Calculated properties

r2SCAN gives KSe8Ti5 (C2/m) a distance between the nearest titanium and selenium atoms of 2.51 Å and a distance between the nearest potassium and selenium atoms of 3.48 Å.